Computed values

SOGGA predicts that AgAu3O4 [P-1] (P-1 order with 43% unlike pairs) (remark: doubtful: it includes the strain energy of another functional's geometry) has a relative energy vs. the P1̄ ordering with 46% heteroatomic pairs of -1.764 meV atom⁻¹.